* La6PtI10 (P-1), (001) surface: DFT-r2SCAN (remark: on (001), next to La) E<sub>a</sub>(H<sub>2</sub>(g) dissociative adsorption, r2SCAN) 0.39 eV, dissociation barrier of adsorbed H<sub>2</sub> (r2SCAN) 0.48 eV, E<sub>TS</sub>(H<sub>2</sub> dissociation, r²SCAN) 0.39 eV
* MgWO4·H2O (P21/c): DFT-r2SCAN shear modulus G 26 GPa, modulus of elasticity in tension 64 GPa
* Ru6PdPt6Cu3Au5 (Cm), (001) surface, slab: large: DFT-r2SCAN adsorption energy E<sub>ads</sub> of H at the r2SCAN level 0.16 eV, adsorption energy of OOH calculated with the r²SCAN functional 4.43 eV, atomic hydrogen adsorption energy minus OOH adsorption energy from the r²SCAN meta-GGA -4.28 eV
* RbCl·H<sub>2</sub>O (Pmm2): r2SCAN+rVV10 theoretical band gap 5.2 eV
* Al<sub>2</sub>SrC<sub>2</sub> (I4/mmm): DFT-HSE06 theoretical band gap 1.2 eV
* Fr<sub>2</sub>Si<sub>4</sub>O<sub>9</sub> (P6<sub>3</sub>/m): DFT-r2SCAN E<sub>f</sub> -2.8 eV/atom
* SbTe<sub>3</sub> (P-3m1), (01-12) surface plane: r2SCAN+rVV10 work function 4.8 eV
* Ga<sub>3</sub>AsS<sub>3</sub> (Pmn2<sub>1</sub>): r2SCAN+rVV10 volume per atom 22 Å³ per atom